vanadium(II) sulfide [P-6m2], (11-20) facet, film thickness 9.3 Å | PBEsol | surface energy 1.63 J/m²